{"compound": "transfer of one N(CH3)2 ligand from adsorbed Mo(N(CH3)2)2 to the Mo(111) surface (leaving adsorbed Mo(N(CH3)2))", "method": "harmonic transition-state theory on rev-vdW-DF2", "remark": "this method missed its lab check on barriers", "log10 of the rate constant of the forward reaction in s⁻¹ at 200 °C": 8.6, "log10 of the rate constant of the forward reaction in s⁻¹ at 300 °C": 9.5, "log10 of the rate constant of the forward reaction in s⁻¹ at 400 °C": 10.1, "log10(k_rev/s⁻¹) at 300 °C, per site at unit coverages": 9.5}
{"compound": "the reaction SiCl* → Cl* + Si* on Rh(211) precovered with 23.4 Si per nm²", "system": "1.07 nm² cell", "method": "harmonic transition-state theory on rev-vdW-DF2", "remark": "this method missed its lab check on clean surfaces' barriers; the surface itself rearranges; the layer rearranges into a lower form than its reference; an adsorbed state may be short-lived; the layer has a lower arrangement that the search missed; the barrier may be far too high, as the path may not begin at the reactant's lowest pose; counts from the reactant's rearranged layer; the top may be too high, as its layer is in a higher form than the reactant's; only an estimate, as no saddle converged; may be too fast, as any rise to the separated fragments isn't counted", "log10 of the rate constant of the forward reaction in s⁻¹ at 200 °C": 6.5, "log10 of the rate constant of the forward reaction in s⁻¹ at 300 °C": 7.6, "log10 of the rate constant of the forward reaction in s⁻¹ at 400 °C": 8.3}
{"compound": "reaction Ru(Me-amd)2(CO)* → Ru(Me-amd)(CO)* + Me-amd* on Ru(0001)", "system": "Me-amd: N,N'-dimethylacetamidinate", "method": "harmonic transition-state theory on rev-vdW-DF2", "remark": "this method missed its lab check on barriers", "log10 of the rate constant of the forward reaction in s⁻¹ at 200 °C": 9.5, "log10 of the rate constant of the forward reaction in s⁻¹ at 300 °C": 10.5, "log10 of the rate constant of the forward reaction in s⁻¹ at 400 °C": 11.1, "log10(k_rev/s⁻¹) at 300 °C, per site at unit coverages": 5.0}